Simulation summary

* Mn3CoTlO8 in P-3m1, #164: HSE06 calculated minimum direct energy gap 3.26 eV
* Co5H in I4/m, #87, transition: Curie: PBE force theorem, mean field MFA Curie temperature from force-theorem J_ij 1417 K
* K2PbP4O12 in I4/mcm, no spin: r2SCAN calculated electronic band gap 5.65 eV
* Ag2SrSiS4 in I-42m, #121, gap: HSE06, wavelength: 589, thickness: 500: r2SCAN+rVV10 with independent particles and HSE06's gap ion-clamped dielectric constant within the independent-particle approximation (IPA) 5.72
* Al4NiYGe2 in R-3m, #166: PBE volume 18.8 Å3/atom
* Li2GeIrO6 in R3: r2SCAN (remark: the magnetic order is undecided) total magnetic moment per atom 0.00 μ_B/atom
* HgPb3Br6 in P-3m1, #164: r2SCAN+rVV10 ΔE_f -0.89 eV/atom
* lanthanum yttrium oxide (LaYO3) in R-3, #148: HSE06 calculated electronic band gap 5.46 eV
* Cs2TlCrCl6 in Fm-3m: r2SCAN+U+rVV10 volume 30.2 Å3/atom
* Rb2SbBrCl4 in Cm, #8: HSE06 calculated electronic band gap 4.06 eV
* calcium metaborate (CaB2O4) in P21, #4: r2SCAN ΔE_f -2.89 eV/atom; vs observed: CaB2O4 (Pbcn): formation enthalpy = -2022.1 kJ/mol (298 K)
* BiPtSb in P213, #198: r2SCAN+rVV10 modulus of rigidity 50 GPa, Young's modulus of elasticity 131 GPa